Calculated properties

PBE gives cubic LuFe₄P₁₂ [Im-3] (remark: doubtful: it includes the strain energy of another functional's geometry) a ΔHf of -0.54 eV per atom.
PBE predicts that D019 Fe₃Ge [P6₃/mmc] has a ΔHf of -0.09 eV per atom.